{"compound": "rhombohedral Ba₂AuO₂I", "space_group": "R3̄m, no. 166", "system": "(112̄0)-oriented surface, 6.5 Å thick", "method": "BEEF-vdW", "surface energy [J/m2]": 0.4}
{"compound": "MoRh2", "space_group": "Pnma", "system": "(100) surface, 7.1 Å film", "method": "HSE06 hybrid DFT", "remark": "doubtful: it includes the strain energy of another functional's geometry", "surface energy [J/m2]": 2.9}
{"compound": "hexagonal Au₂Cu₃In", "space_group": "P6̄2m, no. 189", "system": "(101̄0)-oriented surface, 17.0 Å thick", "method": "r²SCAN+SOC", "remark": "doubtful: it includes the strain energy of another functional's geometry", "surface energy [J/m2]": 1.0}
{"compound": "ZrInSn2", "space_group": "P4/mmm", "system": "(110) surface, 5.5 Å film", "method": "MACE-MPA-0 (machine-learned potential)", "surface energy [J/m2]": 0.7}
{"compound": "rhombohedral ordered Sn₀.₈Ge₀.₂Te", "space_group": "R3̄m, no. 166", "system": "(112̄0)-oriented surface, 6.6 Å thick", "method": "mBEEF", "remark": "doubtful: it includes the strain energy of another functional's geometry", "surface energy [J/m2]": 0.4}
{"compound": "rhombohedral Mg₃Y₄Bi", "space_group": "R3̄m, no. 166", "system": "(112̄0)-oriented surface, 13.3 Å thick", "method": "DFT (PBEsol)", "surface energy [J/m2]": 1.0}
{"compound": "Hf2WGa2", "space_group": "P4/mbm", "system": "(100) surface, 13.8 Å film", "method": "DFT-LDA", "remark": "doubtful: it includes the strain energy of another functional's geometry", "surface energy [J/m2]": 2.8}
{"compound": "monoclinic HgSnS", "space_group": "P2₁/m, no. 11", "system": "(010)-oriented surface, 11.9 Å thick", "method": "PBEsol+D3", "remark": "doubtful: it includes the strain energy of another functional's geometry", "surface energy [J/m2]": 0.5}